Simulation summary

formula	symmetry	case	functional	remark	result
Co4PtNi8	C2/m	-	HSE06 hybrid DFT	-	density of states N(E) averaged over approximately EF ± 0.4 eV 0.337 states/eV per atom; near-EF spin polarization -38.48 %; highest spin magnetic moment among all atomic sites 2.262 μB
Sr2NF (strontium nitride fluoride)	Fd-3m	-	DFT (PBEsol)	-	atomic volume 18.4 Å³/atom
B2 CoGa	Pm-3m	-	PBEsol+DMFT	-	maximum long-time d-shell magnetic moment in the paramagnetic phase 0.201 μB; highest instantaneous on-site magnetic moment of the d electrons 1.370 μB
PdPt5Ge3	Amm2	-	r2SCAN meta-GGA	-	compression modulus 194 GPa
InAl4P5	I-4	-	DFT (PBEsol)	-	frequency of the lowest Γ-point optical mode (negative values denote imaginary frequencies) 107.2 cm^-1
Hf2MnIn(110) slab	P4/mmm	8.9 Å thick	v2-sregTM	-	theoretical bandgap energy 0.00 eV
MnV3Cr3Ru	Pmmm	-	r2SCAN meta-GGA	doubtful: a missing or small moment may come from starting with too little spin, or none	compression modulus 261 GPa
MgLaCu2	P63/mmc	-	HSE06 hybrid DFT	-	theoretical bandgap energy 0.00 eV